Computed values

Compound & Space group & Functional & Interband ε$_{2}$ averaged over 800–2500 nm \\
\hline
MnPtCu2 & P4/mmm & DFT (r2SCAN) & 30 \\
La2IrCu2 & C2/m & DFT (r2SCAN) & 35 \\
orthorhombic HfMoSi & Pnma, #62 & DFT (r2SCAN) & 36 \\
trigonal TaCrGaC & P-3m1, #164 & DFT (r2SCAN) & 37 \\
tetragonal LaAg$_{2}$Si$_{2}$ & I4/mmm, #139 & DFT (r2SCAN) & 23 \\
monoclinic BaMg$_{3}$Sn$_{2}$ & C2/m, #12 & DFT (r2SCAN) & 19 \\
orthorhombic Ag$_{3}$Sb & Pmmn, #59 & DFT (r2SCAN) & 37 \\
MgZrZn2 & P4/mmm & DFT (r2SCAN) & 37 \\
CeTiGe & I4/mmm & DFT (r2SCAN) & 24 \\
monoclinic BaRhGe & P2$_{1}$/c, #14 & DFT (r2SCAN) & 23 \\
rhombohedral SrPd$_{4}$Cu$_{2}$Ga & R-3m, #166 & DFT (r2SCAN) & 40 \\
orthorhombic Ca$_{4}$InSnN$_{2}$ & Amm2, #38 & DFT (r2SCAN) & 10 \\